Calculated properties

| crystal | symmetry | theory | computed band gap [eV] |
|---|---|---|---|
| CsGaSe2 | C2/c | HSE06 | 3.53 |